First-principles data

We ran DFT (r2SCAN) on rhombohedral MgTi4O8 (No. 166) (+1.6% equibiaxial strain in (0001)) and found that its lattice strain Δd/d0 of the (0001) planes is -1.155 %.
When Bi5SbTe6 (P3m1) (+0.75% biaxial strain in the (0001) plane) is calculated with PBE+D3(BJ), the lattice strain Δd/d0 of the (0001) planes is -0.792 %.
We ran DFT (PBEsol) on Zr2NbN3 (P-3m1) (+1% biaxial strain in the (0001) plane) and found that its lattice strain Δd/d0 of the (0001) planes is -0.896 %.
When epsilon-Hf3N2 (+2% equibiaxial strain in (0001)) is calculated with DFT (r2SCAN), the lattice strain Δd/d0 of the (0001) planes is -1.161 %.
We ran DFT (PBEsol) on trigonal CdHgZn2Se4 (No. 156) (+3% equibiaxial strain in (0001)) and found that its lattice strain Δd/d0 of the (0001) planes is -2.186 %.
We ran DFT (PBE) on Cd2HgS2Se (P3m1) (-0.8% biaxial strain in the (0001) plane) and found that its lattice strain Δd/d0 of the (0001) planes is 0.678 %.
When rhombohedral TlBiSe2 (No. 166) (-1% equibiaxial strain in (0001)) is calculated with DFT (PBEsol), the lattice strain Δd/d0 of the (0001) planes is 1.150 %.
We ran DFT (PBEsol) on rhombohedral Ga3AlPAs3 (No. 160) (-1% equibiaxial strain in (0001)) and found that its lattice strain Δd/d0 of the (0001) planes is 0.485 %.
We ran DFT (r2SCAN) on trigonal PtCu (No. 156) (+2.25% equibiaxial strain in (0001)) and found that its lattice strain Δd/d0 of the (0001) planes is -1.985 %.
When ScGe2BiSe5 (P3m1) (+2% biaxial strain in the (0001) plane) is calculated with rev-vdW-DF2, the lattice strain Δd/d0 of the (0001) planes is -1.967 %.
We ran DFT (r2SCAN) on Mo3AlC2 MAX phase (-1.2% equibiaxial strain in (0001)) and found that its lattice strain Δd/d0 of the (0001) planes is 1.079 %.
When InGa2AlO6 (R3) (-0.5% biaxial strain in the (0001) plane) is calculated with DFT (PBE), the lattice strain Δd/d0 of the (0001) planes is 0.359 %.
When trigonal ordered In0.5Ga0.5Sb (No. 156) (+2% equibiaxial strain in (0001)) is calculated with DFT (PBEsol), the lattice strain Δd/d0 of the (0001) planes is -1.102 %.
When rhombohedral ordered CdS0.6Se0.4 (No. 160) (+2% equibiaxial strain in (0001)) is calculated with DFT (r2SCAN), the lattice strain Δd/d0 of the (0001) planes is -1.768 %.
We ran r²SCAN+rVV10 on rhombohedral SnGeSb2Te5 (No. 160) (-1.2% equibiaxial strain in (0001)) and found that its lattice strain Δd/d0 of the (0001) planes is 1.193 %.
When hexagonal BP (No. 187) (-2% equibiaxial strain in (0001)) is calculated with rev-vdW-DF2, the lattice strain Δd/d0 of the (0001) planes is -0.175 %.